Calculated properties

According to PET-MAD-S 1.6 (machine-learned potential), the point defect Vac_As^0 (site 2 of 3) in Ca2Pd3AuAs4 in P-4m2 (pure-element reservoirs, 40-atom supercell) has a defect formation energy of 0.49 eV. According to DFT (r2SCAN), a neutral Y-on-Ca antisite in CaY2SnN in P4/mmm (30-atom cell, from the pure elements) has a defect formation energy of -0.04 eV. At the DFT (PBEsol) level, the point defect O_i^0 in Cs2ZrSe3 in Cmcm (pure-element reservoirs, 24-atom supercell) shows a defect formation energy of -1.39 eV. At the DFT (LDA) level, the point defect Al_Zn^0 in Zn2InAl3O8 in R-3m (pure-element reservoirs, 28-atom supercell) (remark: doubtful: it includes the strain energy of another functional's geometry) shows a defect formation energy of -0.97 eV. At the hybrid DFT (HSE06) level, a neutral In vacancy (next to 3 As and 1 Sb) in In8PAs6Sb in Fmm2 (32-atom cell, from the pure elements) (remark: doubtful: it includes the strain energy of another functional's geometry) shows a defect formation energy of 3.92 eV. At the DFT (LDA) level, the point defect Vac_Al^0 (12-fold site) in Ti6Ni7Al16 in Fm-3m (pure-element reservoirs, 29-atom supercell) (remark: doubtful: it includes the strain energy of another functional's geometry) shows a defect formation energy of 2.54 eV. At the DFT (PBEsol) level, the point defect Vac_Cs^0 in Cs2Pt2NiSe4 in Fmmm (pure-element reservoirs, 36-atom supercell) shows a defect formation energy of 2.51 eV. At the DFT (r2SCAN) level, the point defect Ga_Ge^0 (site 2 of 3) in La2Zn3GaGe4 in P-4m2 (pure-element reservoirs, 30-atom supercell) shows a defect formation energy of -0.25 eV. At the DFT (PBEsol) level, the point defect Bi_i^0 in BaPd2Bi3 in R-3m (pure-element reservoirs, 24-atom supercell) shows a defect formation energy of 0.41 eV. At the SevenNet-0 (machine-learned potential) level, the point defect Vac_In^0 in MgCuIn4 in I4/mcm (pure-element reservoirs, 24-atom supercell) shows a defect formation energy of 0.29 eV. At the DFT (r2SCAN) level, a neutral Se vacancy in YScCSe in P63mc (32-atom cell, from the pure elements) shows a defect formation energy of 4.25 eV. According to DFT (LDA), the point defect As_Ni^0 in Mg2Ni3As in R-3m (pure-element reservoirs, 24-atom supercell) (remark: doubtful: it includes the strain energy of another functional's geometry) has a defect formation energy of 0.93 eV.